DFT results

Task: estimate the r2SCAN+rVV10 result for the (111̄) monoclinic PdBa₂H₄ surface [P2₁/c].
Answer: surface energy 0.7 J/m2

Q: What does DFT (r2SCAN) give for the (103̄) triclinic TiMgGe₃O₉ surface [P1̄]?
A: The surface energy is 1.0 J/m2.

Q: What does DFT (r2SCAN) give for the (210) surface of TaPt2 [Pnma]?
A: The surface energy is 1.9 J/m2.

Q: What does r2SCAN+rVV10 give for the (331) cubic ordered AlSb₀.₇₅As₀.₂₅ surface [P4̄3m] (remark: may be polar)?
A: The surface energy is 1.0 J/m2.

Q: What does r2SCAN+rVV10 give for the (100) monoclinic ZrCrSc₂Ge₄Se₁₂ surface [C2]?
A: The surface energy is 0.3 J/m2.

Q: What does DFT (r2SCAN) give for the (11-2) surface of Sc4SeS5 [C2/m]?
A: The surface energy is 0.5 J/m2.

Task: estimate the r2SCAN+rVV10 result for the (011) orthorhombic In₂TlF₇ surface [Imm2] (another cut).
Answer: surface energy 0.5 J/m2

Q: What does DFT (r2SCAN) give for the (001) tetragonal GaNiCa surface [P4/nmm] (no spin)?
A: The surface energy is 0.5 J/m2.

Q: What does DFT (r2SCAN) give for the (221̄) monoclinic AlSbO₄ surface [P2/c]?
A: The surface energy is 1.6 J/m2.

Q: What does DFT (r2SCAN) give for the (112̄0) rhombohedral AlRu₇Ti₆ surface [R3̄]?
A: The surface energy is 2.9 J/m2.

Q: What does DFT (r2SCAN) give for the (21̄1̄3) rhombohedral TiCaO₃ surface [R3̄]?
A: The surface energy is 1.0 J/m2.

Task: estimate the DFT (r2SCAN) result for the (102) surface of anatase-type ZrO2 [I41/amd].
Answer: surface energy 1.2 J/m2
Measurements on ZrO2 (phase not stated) find a mean surface energy of 0.6 J/m².

Q: What does DFT (r2SCAN) give for the (103) tetragonal HgPdMn surface [I4mm]?
A: The surface energy is 1.2 J/m2.

Task: estimate the DFT (r2SCAN) result for the (101̄0) langasite-type Ga₂Sr₃Ge₄O₁₄ surface.
Answer: surface energy 1.2 J/m2

Q: What does DFT (r2SCAN) give for the (31-4) surface of Ba4Sr4Ca4H5F19 [C2] (remark: may be polar)?
A: The surface energy is 0.6 J/m2.

Q: What does DFT (r2SCAN) give for the (0001) rhombohedral Ga₈In₂Pt₂Ni₃ surface [R3̄m] (no spin)?
A: The surface energy is 0.7 J/m2.

Q: What does DFT (r2SCAN) give for the (101) orthorhombic NbSi surface [Cmcm]?
A: The surface energy is 1.4 J/m2.

Task: estimate the DFT (r2SCAN) result for the (111) cubic NiFe₃Zr₂ surface [P4̄3m].
Answer: surface energy 2.2 J/m2

Task: estimate the r2SCAN+rVV10 result for the (010) orthorhombic Cd₂RbCsBrCl₅ surface [Pmc2₁].
Answer: surface energy 0.3 J/m2

Task: estimate the DFT (r2SCAN) result for the (211) tetragonal YB₄ surface [P4/mbm].
Answer: surface energy 2.2 J/m2

Task: estimate the DFT (r2SCAN) result for the (112̄6) hexagonal Al₃Co surface [P6₃/mmc] (no spin).
Answer: surface energy 1.6 J/m2

Task: estimate the DFT (r2SCAN) result for the (100) surface of BaGaAlSe4 [I222].
Answer: surface energy 0.2 J/m2

Q: What does DFT (r2SCAN) give for the (101) tetragonal Pd₃IrNi₄ surface [P4/mmm]?
A: The surface energy is 2.0 J/m2.

Task: estimate the DFT (PBEsol) result for the (112̄1) hexagonal GaHfPd₂ surface [P6₃/mmc].
Answer: surface energy 1.9 J/m2

Task: estimate the DFT (r2SCAN) result for the (001) orthorhombic CuPt₂Pd surface [Cmmm].
Answer: surface energy 1.9 J/m2

Q: What does DFT (r2SCAN) give for the (011) surface of GdTi4C2O4 [Cmcm]?
A: The surface energy is 1.9 J/m2.

Task: estimate the r2SCAN+rVV10 result for the (011̄2) rhombohedral Bi₃SrBa₆RbTe₃ surface [R3] (remark: may be polar).
Answer: surface energy 0.6 J/m2

Task: estimate the DFT (r2SCAN) result for the (010) monoclinic Mo₂GdLiO₈ surface [P2/c].
Answer: surface energy 0.4 J/m2

Q: What does DFT (r2SCAN) give for the (010) monoclinic BeGeSi₂₉N₄₀ surface [Pm]?
A: The surface energy is 2.4 J/m2.

Task: estimate the DFT (r2SCAN) result for the (211) cubic Al₂Ac surface [Fd3̄m].
Answer: surface energy 1.0 J/m2

Task: estimate the DFT (r2SCAN) result for the (001) orthorhombic Nb₂BaO₆ surface [C222₁].
Answer: surface energy 1.0 J/m2

Q: What does r2SCAN+U give for the (101̄1) trigonal Ta₂NiBa₃O₉ surface [P3̄m1]?
A: The surface energy is 1.3 J/m2.